1. In4AlGa3S2Se6 (space group P3m1): B3LYP (remark: doubtful: it includes the strain energy of another functional's geometry) alloy formation enthalpy from the P3m1 parent compounds In2Ga2SSe3 and In2Al2SSe3 -3.968 meV atom⁻¹